- the gas-phase oxidative addition Rh(acac)(cod) + SiH2Cl2 → Rh(SiH2Cl)(acac)(cod)Cl, acac: acetylacetonate, cod: 1,5-cyclooctadiene: transition-state theory with Eckart tunneling on PW6B95-D3(BJ)//ωB97X-D3(BJ) (remark: the same calculation in ωB97M-V missed its lab check on rates; a lower saddle may exist; may be far slower at low pressure) log10 of the rate constant in cm³ molecule⁻¹ s⁻¹ (100 °C, high-pressure limit) -24.3, log10 of the rate constant in cm³ molecule⁻¹ s⁻¹ (200 °C, high-pressure limit) -22.5, log10 of the rate constant in cm³ molecule⁻¹ s⁻¹ (300 °C, high-pressure limit) -21.3, log10 of the rate constant in cm³ molecule⁻¹ s⁻¹ (400 °C, high-pressure limit) -20.4
- added fluorine atom in amorphous Al₆₀Ti₄₀, one simulation cell, energetically preferred site, four Ti atoms at 2.00, 2.03, 2.06 and 2.08 Å, ZPE neglected: PBEsol on rescaled r2SCAN geometries (remark: not checked against measurements; a learned potential made the glass) solution energy at the most stable site (per atom, from F2 gas) -3.53 eV
- OH-terminated α-cristobalite SiO₂(101) with 4.9 single Si-OH groups per nm², band of the umbrella of CH3 bonded to C (one mode per cell) at the reacting site after the step O-H* + Hf(MeCp)2Me(OMe) → O-Hf(MeCp)Me(OMe)* + MeCpH, lateral cell size 1.6 nm²: DFT (PBEsol) (remark: such values missed their lab check in r2SCAN+rVV10; the product may have lower forms) harmonic wavenumber 1340 cm-1
- 2H-WSe2 (P63/mmc), Re on W's site, 2H polytype, at the measured lattice, charge -1, atom: W with 6 Se at 2.51 to 2.56 Å, 3.6 Å from the defect: r2SCAN ΔSCF (remark: such values missed their lab check, which had only other elements) core-level W 4f binding-energy shift (relative to the perfect crystal) -0.65 eV, initial-state part of the W 4f shift (relative to the perfect crystal) -0.54 eV, final-state (screening) part of the W 4f shift (relative to the perfect crystal) -0.11 eV
- 4H-SiC (P6₃mc), magnesium-scandium pair (Mg_Si–Sc_Si), 4H polytype, charge -1, Cs symmetry, local vibrational mode: the 2nd highest of 3, mostly of atoms other than the defect's Mg, in a phonon gap: HSE06 at r2SCAN's lattice (remark: its lab check passed, but had no case like this; the ground state's spin is unsure) harmonic wavenumber 691 cm-1
- InGaZnO4 (R3m) with Br on 2.78% of the O sites (1.4×10²¹ cm⁻³), crystal with Ga and Zn in separate layers, periodic array of neutral dopants, site beside 1 Ga and 3 Zn, at the undoped r2SCAN lattice, site symmetry m, no spin-orbit coupling: LAK on r2SCAN geometries (remark: not checked against measurements) number of free electrons per dopant 1
- the reaction Cu(P(CH3)3)(acac)* → Cu(acac)* + P(CH3)3* on Al-terminated θ-CuAl2(001) precovered with 15.9 Al per nm², 1.83 nm² cell, acac: acetylacetonate: rev-vdW-DF2 (remark: this method missed its lab check on clean surfaces' barriers; the clean surface was searched harder than the layer; it binds differently on the clean surface; the clean surface's value is doubtful) energy of the transition state less that on the clean surface, both relative to the gas 0.63 eV
- Ta(110) with 3.3 F/nm² on the terrace, etch step *TaOF + *F → TaOF2(g) (the Ta is an adatom, and takes F from the terrace), lateral cell area of 1.23 nm²: r2SCAN+rVV10 Bader charge of the reacting F atom at the transition state -0.80 e
- TiN (Fm3̄m), ordered substitutional alloy with Nb occupying 1/8 of the Ti sites, neutral Ti7NbN8 cell of symmetry Fm-3m, in tension along [100], other stresses relaxed: DFT (PBEsol) (remark: not checked against measurements; earlier instabilities weren't tested; the pure host has one before its peak) ideal tensile strength (first peak of the true stress) 35.3 GPa, engineering tensile strain at the peak stress 12.5 %
- bixbyite In₂O₃ (Ia3̄), hafnium-vacancy pair (Hf_In–Va_O), 6-coordinate In site, mean In–O bond length 2.19 Å, spin-only moments 1 μB (charge +2) and 0 μB (charge +1): r2SCAN meta-GGA (remark: the pair isn't bound at some charges; the host also self-traps holes; such energies were too low in their lab check) vertical emission energy if radiative (hole capture at charge +1) 1.00 eV
- InGaZnO₄ in a low-density amorphous state at 5.53 g/cm³, O atom (neighbours Ga at 1.88 Å (which has 4 O), In at 2.01 Å (4 O), Zn at 2.05 Å (4 O)), quenched sample no. 7, free of defects, convolved with a 1 eV broadening function, energies calibrated on the observed peak of ZnO: LAK with a full core hole on r2SCAN geometries (remark: such values missed their lab check; a learned potential made the glass) peak energy of the O K-edge absorption (5th of 5 peaks) 544.5 eV
- Zn5 cluster on Cu(100), most stable cluster geometry obtained, surface reaction not included: r2SCAN+rVV10 (remark: this method missed its lab check; a larger cell may hold a lower, longer shape) binding energy per atom against isolated adatoms (positive if bound) 0.14 eV, energy to detach one atom as an isolated adatom 0.21 eV, energy per atom relative to the bulk metal -0.17 eV, binding energy per atom against free atoms (positive if bound) 1.86 eV, energy to split into adsorbed clusters of 3 and 2 atoms 0.18 eV
- amorphous InGaZnO_x (In/Ga/Zn molar ratio 3/1/1), O atom (bonded to 2 In, 1 Ga and 1 Zn at 1.86 to 2.17 Å), pristine, quenched model 8: LAK on r2SCAN geometries (remark: such values missed their lab check; a learned potential made the glass) quadrupole coupling C_Q of ¹⁷O 3.93 MHz
- antipolar Pbca-ZrO₂ with 3.12% of the host cations replaced by silicon and 3.12% by cerium, σ = 0, single SQS configuration, Zr₃₀SiCeO₆₄: DFT-LDA (remark: not checked against measurements) shortest edge of the pseudocubic cell 4.990 Å, middle edge of the pseudocubic cell 5.041 Å, longest edge of the pseudocubic cell 5.202 Å
- adsorbate-free AlN(101̄0), ordered monolayer of the phosphonic acid C10H6F17O3P (R-PO(OH)2 → RPO3H* + H*, R = 1H,1H,2H,2H-perfluorodecyl, H* on a surface anion): rev-vdW-DF2 (remark: this kind of calculation missed its lab check; at one density or more, protons moved, so the layer isn't quite the equation's product) packing density with the lowest energy per molecule (out of 2.16, 2.59 and 3.24) 3.24 molecules/nm²
- Zn in place of one Ti atom in the top plane of the Ti(0001) surface: rev-vdW-DF2 (remark: magnetic, but relaxed without spin) height of Zn above the clean surface's top atoms 0.12 Å, displacement of Zn from the lattice site 0.12 Å, distance from Zn to the nearest Ti 2.82 Å, Bader charge of Zn -0.94 e, largest displacement of a host atom 0.10 Å